Q: What does r²SCAN give for molybdenum diffusion by exchange with a vacancy in cubic OsAl (Pm-3m, no. 221) (initial Mo substitution on the Os sublattice with an Os vacancy, most stable pair places Mo on an Al site, chemical-potential bounds set by the pure elements or zero vacancy formation energy, no other compounds considered) (remark: this method missed its lab check; an upper bound; diffusion in real samples may be far faster)?
A: The activation energy of diffusion with equilibrium vacancies (Os-rich) is 4.09 eV and the activation energy of diffusion with equilibrium vacancies (Al-rich) is 3.21 eV.

Task: estimate the RPBE on r2SCAN geometries result for titanium diffusion by exchange with a vacancy in hexagonal VN (P-6m2, no. 187) (at a V lattice site with a paired V vacancy, rich limits bounded by the pure elements or by spontaneously forming vacancies, no competing compounds included) (remark: the same calculation in r2SCAN missed its lab check; diffusion in real samples may be far faster).
Answer: activation energy of diffusion with equilibrium vacancies (V-rich) 6.15 eV and activation energy of diffusion with equilibrium vacancies (N-rich) 4.20 eV

Task: estimate the RPBE on r2SCAN geometries result for silver diffusion by exchange with a vacancy in cubic NiSi2 (Fm-3m, no. 225) (initial Ag substitution on the Ni sublattice with an Ni vacancy, most stable pair places Ag on a Si site, chemical-potential bounds set by the pure elements or zero vacancy formation energy, no other compounds considered) (remark: the same calculation in r2SCAN missed its lab check; an upper bound; diffusion in real samples may be far faster).
Answer: activation energy of diffusion with equilibrium vacancies (Ni-rich) 4.47 eV and activation energy of diffusion with equilibrium vacancies (Si-rich) 3.53 eV

Task: estimate the PBEsol on r2SCAN geometries result for nickel diffusion by exchange with a vacancy in cubic PtAl2 (Fm-3m, no. 225) (Al-site species + V_Al pair, chemical-potential range cut off by elemental precipitation or spontaneous vacancies, stability against other compounds not imposed) (remark: the same calculation in r2SCAN missed its lab check; diffusion in real samples may be far faster).
Answer: activation energy of diffusion with equilibrium vacancies (Pt-rich) 2.11 eV and activation energy of diffusion with equilibrium vacancies (Al-rich) 3.41 eV

Q: What does optB86b-vdW on r2SCAN geometries give for Hf migration by the vacancy mechanism in TaN (P-6m2) (on Ta's site, paired with a vacancy of Ta, rich limits set by the pure elements or spontaneous vacancies, ignoring other compounds) (remark: the same calculation in r2SCAN missed its lab check; diffusion in real samples may be far faster)?
A: The activation energy of diffusion with equilibrium vacancies (Ta-rich) is 7.17 eV and the activation energy of diffusion with equilibrium vacancies (N-rich) is 4.50 eV.

Task: estimate the PBEsol on r2SCAN geometries result for tungsten diffusion by exchange with a vacancy in cubic Ag (Fm-3m, no. 225) (on the Ag sublattice, in a pair with one Ag vacancy) (remark: the same calculation in r2SCAN missed its lab check on differences between solutes).
Answer: activation energy of diffusion with equilibrium vacancies 2.40 eV and activation energy of diffusion at a fixed vacancy concentration 1.41 eV

Task: estimate the r²SCAN result for Rh migration by the vacancy mechanism in Au (Fm-3m) (on Au's site, paired with a vacancy of Au) (remark: this method missed its lab check on differences between solutes).
Answer: activation energy of diffusion with equilibrium vacancies 1.77 eV and activation energy of diffusion at a fixed vacancy concentration 1.34 eV

Q: What does PBEsol on r2SCAN geometries give for platinum diffusion by exchange with a vacancy in tetragonal Nb4N3 (I4/mmm, no. 139) (Nb-site species + V_Nb pair, chemical-potential range cut off by elemental precipitation or spontaneous vacancies, stability against other compounds not imposed) (remark: the same calculation in r2SCAN missed its lab check; diffusion in real samples may be far faster)?
A: The activation energy of diffusion with equilibrium vacancies (Nb-rich) is 4.98 eV and the activation energy of diffusion with equilibrium vacancies (N-rich) is 2.94 eV.

Q: What does RPBE on r2SCAN geometries give for Sn migration by the vacancy mechanism in TaC (Fm-3m) (on Ta's site, paired with a vacancy of Ta, rich limits set by the pure elements or spontaneous vacancies, ignoring other compounds) (remark: the same calculation in r2SCAN missed its lab check; diffusion in real samples may be far faster)?
A: The activation energy of diffusion with equilibrium vacancies (Ta-rich) is 7.38 eV and the activation energy of diffusion with equilibrium vacancies (C-rich) is 6.97 eV.

Q: What does RPBE on r2SCAN geometries give for beryllium diffusion by exchange with a vacancy in cubic AuAl2 (Fm-3m, no. 225) (Al-site species + V_Al pair, chemical-potential range cut off by elemental precipitation or spontaneous vacancies, stability against other compounds not imposed) (remark: the same calculation in r2SCAN missed its lab check; diffusion in real samples may be far faster)?
A: The activation energy of diffusion with equilibrium vacancies (Au-rich) is 1.83 eV and the activation energy of diffusion with equilibrium vacancies (Al-rich) is 2.46 eV.

Q: What does PBEsol on r2SCAN geometries give for beryllium diffusion by exchange with a vacancy in trigonal V2N (P-31m, no. 162) (at a V lattice site with a paired V vacancy, rich limits bounded by the pure elements or by spontaneously forming vacancies, no competing compounds included) (remark: the same calculation in r2SCAN missed its lab check; a structure wasn't relaxed in its final electronic state; diffusion in real samples may be far faster)?
A: The activation energy of diffusion with equilibrium vacancies (V-rich) is 5.20 eV and the activation energy of diffusion with equilibrium vacancies (N-rich) is 3.52 eV.